First-principles data

[revPBE0] In2Ga3As5 in Imm2, (001) biaxial strain, ε = +2%: calculated minimum direct band gap = 1.105 eV [measured: Ga0.6In0.4As (alloy, F-43m): band gap 0.9 eV (polycrystal, direct, n-type, extrapolated to 0 K, optical absorption)]
[HSE06 hybrid DFT] AgCd2InSe4 in Cm: calculated energy gap = 0.74 eV